Calculated properties

When Ba2NCl in R-3m is calculated with LAK, the computed band gap is 1.28 eV.